Compound & Symmetry & System & Functional & Remark & Surface energy [J/m2] & observed \\
\hline
NiCu4(001) surface & C2/m, No. 12 & film thickness 5.4 Å & GGA-PBE & - & 1.53 & - \\
B27 TiSi(100) surface & - & film thickness 13.1 Å & GGA-PBE & - & 2.33 & - \\
ordered CaCl1.5Br0.5(11-20) surface & P-6m2, No. 187 & film thickness 9.4 Å & PET-OMAD-S (machine-learned potential) & - & 0.12 & - \\
TiTaCN & R3m & (11-20) surface, 9.2 Å film & GGA-PBE & doubtful: it includes the strain energy of another functional's geometry & 3.00 & - \\
InAlO3(100) surface & C2/m, No. 12 & film thickness 18.9 Å & WC & doubtful: it includes the strain energy of another functional's geometry & 0.58 & - \\
Li2RhPtGa4(10-10) surface & R-3m, No. 166 & film thickness 6.3 Å & r²SCAN & - & 1.15 & - \\
HfZr2N3(001) surface & I4/mmm, No. 139 & film thickness 6.8 Å & PET-OMat-S (machine-learned potential) & - & 1.19 & - \\
BaNa2S2(11-20) surface & P-3m1, No. 164 & film thickness 11.4 Å & MACE-MPA-0 (machine-learned potential) & - & 0.51 & - \\
In2CTe & R3m & (11-20) surface, 4.0 Å film & GGA-PBE & - & 0.37 & - \\
LiLa2RuO6 & P21/c & (010) surface, 8.7 Å film & PET-OMat-S (machine-learned potential) & not the ground state & 1.06 & - \\
Ba2SrSi6(010) surface & C2/m, No. 12 & film thickness 4.0 Å & MACE-MPA-0 (machine-learned potential) & - & 0.60 & - \\
AlGa2As3(11-20) surface & P3m1, No. 156 & film thickness 10.0 Å & PET-OMat-S (machine-learned potential) & - & 0.60 & - \\
CoSi2(110) surface & P4/mmm, No. 123 & film thickness 9.5 Å & PET-OMat-S (machine-learned potential) & - & 1.04 & - \\
CoAgAl2 & P4/mmm & (110) surface, 6.1 Å film & GGA-PBEsol & - & 1.66 & - \\
hexagonal Gd2O3 & P-3m1 & (0001) surface, 17.5 Å film & GGA-PBE & doubtful: it includes the strain energy of another functional's geometry & 0.63 & - \\
CdHg2ZnS4(010) surface & Cm, No. 8 & film thickness 10.3 Å & Stillinger-Weber (force field) & - & 0.82 & - \\
orthorhombic NiGe(001) surface & - & film thickness 5.7 Å & GGA-PBEsol & - & 1.60 & - \\
cubic AlAs(110) surface & - & film thickness 6.1 Å & BLYP & doubtful: it includes the strain energy of another functional's geometry & 0.63 & - \\
Ni2InSb(100) surface & Pmn2_1, No. 31 & film thickness 7.7 Å & GGA-PBEsol & - & 1.25 & - \\
CoNi2Si6(100) surface & Immm, No. 71 & film thickness 7.6 Å & r²SCAN & doubtful: it includes the strain energy of another functional's geometry & 1.60 & - \\
Ti2CN & P4/mmm & (110) surface, 4.2 Å film & GGA-PBE & doubtful: it includes the strain energy of another functional's geometry & 1.49 & - \\
AgSe(110) surface & F-43m, No. 216 & film thickness 12.4 Å & PET-MAD-S 1.6 (machine-learned potential) & - & 0.33 & - \\
Ag(111) surface & Fm-3m, No. 225 & film thickness 9.6 Å & PET-OMAD-S (machine-learned potential) & - & 0.99 & Ag (Fm-3m): mean surface energy 1.14 J/m² (crystal-vapour) \\
CoNiSi2 & P21 & (100) surface, 13.2 Å film & GGA-PBEsol & - & 2.18 & - \\
TiCrC2(11-20) surface & R-3m, No. 166 & film thickness 4.4 Å & GGA-PBEsol & - & 3.26 & - \\
GeSiO4 & P-421m & (001) surface, 11.2 Å film & GGA-PBEsol & - & 2.65 & - \\
TiNbRu2(110) surface & Fm-3m, No. 225 & film thickness 8.9 Å & SevenNet-l3i5 (machine-learned potential) & - & 1.56 & - \\
In2GaAl2P5(11-20) surface & R3m, No. 160 & film thickness 4.0 Å & GGA-PBEsol & - & 0.65 & - \\
L12 TiPd3 & Pm-3m & (111) surface, 6.7 Å film & GGA-PBE & doubtful: it includes the strain energy of another functional's geometry & 1.64 & - \\
NaFeO2(11-20) surface & R-3m, No. 166 & film thickness 5.7 Å & PET-OMat-S (machine-learned potential) & - & 1.05 & - \\
In2S3(0001) surface & R-3c, No. 167 & film thickness 11.7 Å & PET-OMAD-S+D3(BJ) (machine-learned potential) & - & 0.42 & - \\
FeCo3 & P-6m2 & (11-20) surface, 6.1 Å film & CHGNet 0.3.0 (machine-learned potential) & - & 1.72 & - \\